DFT results

[r2SCAN+rVV10] W(110) slab with a p(2×1) array of O adatoms in threefold-coordinated hollows (½ monolayer), Cl atom (bonded to 3 W of the surface) of the adsorbed product of the step HfCl4 → HfCl3* + Cl*, coverage 0.88 per nm² (remark: the product may have lower forms): smallest r(Cl–W) to a substrate atom = 2.48 Å, maximum bond length r_max(Cl–W_surf) = 2.65 Å, vertical distance above the highest heavy atom of the adsorbate-free surface = 0.8 Å